Simulation summary

According to HSE06 ΔSCF on r²SCAN+rVV10 geometries, an Al atom (in AlHO; bonded to O, and to 3 O of the surface) of the adsorbed product of the step (O)2AlMe* + H2O → (O)2Al(OH)* + CH4 (earlier: AlMe3 monomer binds at O-H and loses Me as CH4, then the grafted group loses Me as CH4 to another O-H) on hydroxylated α-Al2O3(0001) slab carrying 15.3 bridging OH groups per square nanometer of surface (at a coverage of 0.73/nm²) (remark: its lab check passed, but had no case like this; the product may have lower forms) has an Al 2p3/2 core-level shift with respect to the substrate line of 0.32 eV.
According to PBEsol ΔSCF on r²SCAN+rVV10 geometries, a surface Al atom (bonded to 3 N, and to O of the adsorbate; 0.1 Å above the adsorbate-free surface's top heavy atom) beside intact adsorbed acetylacetone (enol) on bare AlN(10-10) surface (at a coverage of 1.08/nm²) (remark: its lab check passed, but had no case like this; at best metastable, as a reacted form is lower) has an Al 2p3/2 core-level shift with respect to the substrate line of 0.85 eV.
At the PBEsol ΔSCF on r²SCAN+rVV10 geometries level, a surface Al atom (bonded to 6 Ru and 4 Al, and to Al of the adsorbate; 0.1 Å below the adsorbate-free surface's top heavy atom) beside intact adsorbed Al(NMe2)3 on bare RuAl(110) surface (at a coverage of 1.00/nm²) (remark: its lab check passed, but had no case like this) shows an Al 2p3/2 core-level shift with respect to the substrate line of 0.19 eV.
According to r²SCAN ΔSCF on r²SCAN+rVV10 geometries, an Al atom (in C2H6Al; bonded to 2 C, and to Cl of the surface) of reacted AlMe3 (split into C2H6AlCl (with Cl from the slab, with no bond to the surface) and CH3 (on Si)) on Si(111), with one Cl on each top Si atom (coverage 0.87 per nm²) (remark: not checked against measurements; other products may be lower) has an Al 2p3/2 CLS (ref. Al bonded to 3 C in TMAl gas) of -0.07 eV, an initial-state part of the Al 2p3/2 shift (relative to Al bonded to 3 C in gaseous AlMe3) of 1.14 eV and a final-state (screening) part of the Al 2p3/2 shift (relative to Al bonded to 3 C in gaseous AlMe3) of -1.21 eV.
At the r²SCAN ΔSCF on r²SCAN+rVV10 geometries level, an Al atom (in C4H10AlO; bonded to O and C, and to Ni and Si of the surface) of reacted AlMe2(OiPr) (split into C4H10AlO (on Ni and Si) and CH3 (on Si)) on NiSi(010) (clean surface, Pnma indexing, b = shortest axis) (at a coverage of 0.44/nm²) (remark: not checked against measurements; the thin slab distorts; the surface is metastable, as it has a lower form; other products may be lower) shows a core-level Al 2p3/2 binding-energy shift (relative to Al bonded to O and 2 C in gaseous AlMe2(OiPr), after adding the adsorbate-free surface's work function) of -1.86 eV, an initial-state part of the Al 2p3/2 shift (relative to Al bonded to O and 2 C in gaseous AlMe2(OiPr), after adding the adsorbate-free surface's work function) of 1.46 eV and a final-state (screening) part of the Al 2p3/2 shift (relative to Al bonded to O and 2 C in gaseous AlMe2(OiPr), after adding the adsorbate-free surface's work function) of -3.32 eV.
According to RPBE ΔSCF on r²SCAN+rVV10 geometries, an Al atom (in AlCl2; bonded to 2 Cl, and to O and Ir of the surface) of reacted AlMeCl2 (split into AlCl2 (on Ir and O) and CH3 (on O)) on Ir(111)-(2×2)-O (θ = 1/4, fcc sites) (at a coverage of 0.98/nm²) (remark: not checked against measurements; other products may be lower) has a core-level Al 2p3/2 binding-energy shift (relative to Al bonded to C and 2 Cl in gaseous AlMeCl2, after adding the adsorbate-free surface's work function) of -2.61 eV.
At the HSE06 ΔSCF on r²SCAN+rVV10 geometries level, an Al atom (in C9H23Al2O2; bonded to 2 O and C, and to O of the surface) of the adsorbed product of the step O-SiMe3* + [AlMe2(OiPr)]2 → O-Al2Me3(OiPr)2* + SiMe4 (earlier: SiMe3(NMe2) binds at O-H and loses NMe2 as HNMe2) on α-cristobalite SiO2(101) with 4.9 single silanols per nm² (coverage 0.61 per nm²) (remark: not checked against measurements; the product may have lower forms) shows a core-level Al 2p3/2 binding-energy shift (relative to Al bonded to 2 O and 2 C in gaseous [AlMe2(OiPr)]2) of 0.69 eV.
At the HSE06 ΔSCF on r²SCAN+rVV10 geometries level, an Al atom (in C2H6Al; bonded to 2 C, and to 2 O of the surface) of the adsorbed product of the step O-H* + AlMe3 → O-AlMe2* + CH4 on amorphous InGaZnO4 with a surface OH density of 6.9 nm⁻² (at a coverage of 0.86/nm²) (remark: not checked against measurements; one small patch, and a learned potential made the glass; the surface is metastable, as it has a lower form; the product may have lower forms) shows an Al 2p3/2 CLS (ref. Al bonded to 3 C in TMAl gas) of -1.85 eV.